r²SCAN run on Tb3CuGeO7 (space group P63) (remark: 4f moments left out) finished: total magnetic moment per atom = 0.00 μ_B/atom
r²SCAN run on lithium pertechnetate (space group Cmcm) finished: total magnetic moment per atom = 0.00 μ_B/atom
r²SCAN run on RbClF4 (space group P4/m) finished: total magnetic moment per atom = 0.00 μ_B/atom
r2SCAN+rVV10 run on lithium thiocyanate (space group C2/m) finished: total magnetic moment per atom = 0.00 μ_B/atom
r2SCAN+rVV10 run on NaAlTe2 (space group R-3m) finished: total magnetic moment per atom = 0.00 μ_B/atom
r2SCAN+rVV10 run on chalcopyrite ZnGeAs2 (space group I-42d) finished: total magnetic moment per atom = 0.00 μ_B/atom
r2SCAN+rVV10 run on Na5PS4I2 (space group Amm2) finished: total magnetic moment per atom = 0.00 μ_B/atom
HSE06 run on CsHgF (space group P4/nmm) finished: total magnetic moment per atom = 0.00 μ_B/atom
r²SCAN run on PtSiS (space group R3) finished: total magnetic moment per atom = 0.00 μ_B/atom
r²SCAN run on BaTaS3 (space group P63/mmc) finished: total magnetic moment per atom = 0.00 μ_B/atom
r²SCAN run on Be5Al3B4 (space group I-42m) finished: total magnetic moment per atom = 0.00 μ_B/atom
r2SCAN+rVV10 run on CaPbSb2Br4 (space group P3m1) finished: total magnetic moment per atom = 0.00 μ_B/atom
r²SCAN run on DyCd2In (space group P4/mmm) (remark: 4f moments left out) finished: total magnetic moment per atom = 0.00 μ_B/atom
r²SCAN run on lithium orthovanadate (space group I-42m) finished: total magnetic moment per atom = 0.00 μ_B/atom
HSE06+D3 run on Sn2TeI2 (space group R-3m) finished: total magnetic moment per atom = 0.00 μ_B/atom
r2SCAN+rVV10 run on TlSnF3 (space group Cc) finished: total magnetic moment per atom = 0.00 μ_B/atom